Simulation summary

a free-standing (111) film of 5 cation layers cut from polar orthorhombic (Pca21) ZrO2, polar axis c, with 1 × (O replaced by 2 Cl) on each face per 46 Å² cell; r2SCAN+rVV10 (remark: not checked against measurements; it may have no barrier to the lower form; only metastable); mean bond length of Cl bound to 1 cation (at the polarization's negative face): 2.40 Å; mean Bader charge of Cl bound to 1 cation (at the polarization's negative face): -0.63 e; mean bond length of Cl bound to 3 cations (at the polarization's negative face): 2.81 Å; mean Bader charge of Cl bound to 3 cations (at the polarization's negative face): -0.70 e; mean bond length of O bound to 3 cations (at the polarization's negative face): 2.16 Å; mean Bader charge of O bound to 3 cations (at the polarization's negative face): -1.32 e
free-standing (001) slab of monoclinic (P21/c) Hf0.5Zr0.5O2 with 6 cation layers, Hf and Zr in alternate planes, with 1 HCl taken up on each face per 27 Å² cell; r2SCAN+rVV10 (remark: not checked against measurements; sensitive to the arrangement of H); mean bond length of Cl bound to 1 cation (at the face with the higher vacuum level): 2.45 Å; mean Bader charge of Cl bound to 1 cation (at the face with the higher vacuum level): -0.68 e; mean bond length of O bound to 2 cations (at the face with the higher vacuum level): 1.98 Å; mean Bader charge of O bound to 2 cations (at the face with the higher vacuum level): -1.25 e; mean bond length of O bound to 3 cations (at the face with the higher vacuum level): 2.06 Å; mean Bader charge of O bound to 3 cations (at the face with the higher vacuum level): -1.29 e
a free-standing (111) film of 5 cation layers cut from polar orthorhombic (Pca21) HfO2, polar axis c, with 1 HCl taken up on each face per 45 Å² cell; r2SCAN+rVV10 (remark: not checked against measurements); mean bond length of Cl bound to 1 cation (at the polarization's negative face): 2.45 Å; mean Bader charge of Cl bound to 1 cation (at the polarization's negative face): -0.67 e; mean bond length of O bound to 2 cations (at the polarization's negative face): 1.98 Å; mean Bader charge of O bound to 2 cations (at the polarization's negative face): -1.26 e; mean bond length of O bound to 3 cations (at the polarization's negative face): 2.11 Å; mean Bader charge of O bound to 3 cations (at the polarization's negative face): -1.31 e
a free-standing (100) film of 6 cation layers cut from θ (C2/m) Al2O3, indexed on a 11.8 × 2.9 × 5.6 Å cell, 2×1 cell, with 2 HCl taken up on each face per 33 Å² cell; r2SCAN+rVV10 (remark: not checked against measurements); mean bond length of Cl bound to 1 cation (at the surface): 2.25 Å; mean Bader charge of Cl bound to 1 cation (at the surface): -0.77 e; mean Bader charge of ClH bound to no cations (at the surface): -0.03 e; mean bond length of O bound to 3 cations (at the surface): 1.83 Å; mean Bader charge of O bound to 3 cations (at the surface): -1.66 e; mean bond length of OH bound to 3 cations (at the surface): 2.04 Å
isolated slab of 10 cation layers cut parallel to the (010) plane of β-Ga2O3 (space group C2/m), indexed on a 12.2 × 3.0 × 5.8 Å cell, with 3 HCl taken up on each face per 69 Å² cell; r2SCAN+rVV10 (remark: not checked against measurements; sensitive to the arrangement of H); mean bond length of Cl bound to 1 cation (at the face with the lower vacuum level): 2.24 Å; mean Bader charge of Cl bound to 1 cation (at the face with the lower vacuum level): -0.63 e; mean bond length of Cl bound to 2 cations (at the face with the lower vacuum level): 2.32 Å; mean Bader charge of Cl bound to 2 cations (at the face with the lower vacuum level): -0.53 e; mean bond length of O bound to 2 cations (at the face with the lower vacuum level): 1.83 Å; mean Bader charge of O bound to 2 cations (at the face with the lower vacuum level): -1.26 e
a free-standing (100) film of 6 cation layers cut from rutile (P42/mnm) SnO2, 2×1 cell, with 2 HCl taken up on each face per 30 Å² cell; r2SCAN+rVV10 (remark: not checked against measurements); mean bond length of Cl bound to 1 cation (at the surface): 2.39 Å; mean Bader charge of Cl bound to 1 cation (at the surface): -0.59 e; mean bond length of O bound to 3 cations (at the surface): 2.07 Å; mean Bader charge of O bound to 3 cations (at the surface): -1.29 e; mean bond length of OH bound to 2 cations (at the surface): 2.05 Å; mean Bader charge of OH bound to 2 cations (at the surface): -0.65 e